Calculated properties

1. monoclinic TaCu16Bi7O32 (C2, monoclinic): HSEsol (remark: the magnetic order is undecided) largest atomic moment 0.70 μB, magnetisation 0.00 T